DFT results

Compound & Space group & Case & Theory & Lowest optical phonon at the zone centre (negative if imaginary) [cm⁻¹] \\
\hline
GaAs & - & shear strain of +2.25% between the [001] and [110] directions & PET-OMAD-S (machine-learned potential) & 252.4 \\
tetragonal HfSe & I4$_{1}$md & keeping the HfS lattice & vdW-DF3-opt1 & 126.8 \\